First-principles data

Calculations on a (001)-oriented surface of TlAc<sub>4</sub>Te<sub>3</sub> (thallium actinium telluride) (No. 139) with DFT-r2SCAN (remark: on the TlAc2Te side of (001), next to Ac and Tl) yield a ΔE‡_diss(H<sub>2</sub>*, r²SCAN) of 0.69 eV, an energy barrier for dissociating gaseous H<sub>2</sub> on the surface (r²SCAN) of 0.537 eV, a DFT-r2SCAN energy of side-by-side H<sub>2</sub> dissociation products of -0.32 eV and a transition-state energy E<sub>TS</sub> for dissociative adsorption of H<sub>2</sub> (r²SCAN) of 0.54 eV.